First-principles data

According to mBEEF, the (112̄0) surface of Li₆AsSb [P6̄m2, hexagonal] (11.2 Å thick film) has an ionization potential (IP) of 4.46 eV.
According to r²SCAN+D3(BJ), a neutral sulfur antisite on the selenium site (SSe) in a sheet of Pt₂S₃Se (calculated in a cell of 36 atoms) (remark: doubtful) has an ionization potential (IP) of 6.39 eV.